[HSE06 + SOC] Si0.09375Ge0.90625/Si0.96875Sn0.03125 on a (001) Si0.375Ge0.625 substrate: electron barrier from Si0.09375Ge0.90625 into Si0.96875Sn0.03125 = -0.648 eV, hole barrier from Si0.09375Ge0.90625 into Si0.96875Sn0.03125 = 0.589 eV, theoretical bandgap of Si0.09375Ge0.90625 = 0.802 eV, theoretical bandgap of Si0.96875Sn0.03125 = 0.743 eV
[HSE06 with r²SCAN's spin-orbit shift] Bi2Se3 on SiH: theoretical bandgap of SiH = 2.91 eV, theoretical bandgap of Bi2Se3 = 0.915 eV